- 4H-SiC (space group P63mc), B on Si's site next to S on C's site, 4H polytype, charge +1, on the Si site with 4 C at 1.88 to 1.89 Å and the C site with 4 Si at 1.88 to 1.90 Å: DFT-r2SCAN (remark: such values missed their lab check; the frozen core may make Si's shifts 10 to 20% too large) average change in silicon 2p binding energy from its perfect-crystal value for 2 atoms 2.7 Å from the defect center (initial-state approximation) 0.93 eV, defect-induced change in the 2p binding energy of one silicon atom 2.8 Å from the center of the defect (initial-state model, relative to the perfect crystal) 0.91 eV, average change in silicon 2p binding energy from its perfect-crystal value for 5 atoms 3.1 Å from the defect center (initial-state approximation) 0.32 eV, average change in silicon 2p binding energy from its perfect-crystal value for 3 atoms 3.7 Å from the defect center (initial-state approximation) 0.17 eV